Calculated properties

crystal; case; method; remark; lg(r_net / s⁻¹) per site, competing pathways excluded, T = 250 °C; lg(r_net / s⁻¹) per site, competing pathways excluded, T = 400 °C; lg(r_net / s⁻¹) per site, competing pathways excluded, T = 550 °C
hydroxylated (-111) surface of monoclinic HfO2 with terminal and bridging OH coverages of 2.3 and 2.3 nm⁻², respectively; "reaction MoCl5 → MoCl4* + Cl* at a full inhibitor layer of aniline (bound by aniline + OH* → C6H6N* + H2O; 4.6 per nm²), 1.31 nm² cell, gas at 10 Pa"; transition-state theory on HSE06-D3(BJ)//r2SCAN+rVV10; "not checked against measurements; from a constrained structure, not a true saddle; the final products' energy is unknown; with estimated vibrations"; -50.1; -39.1; -32.1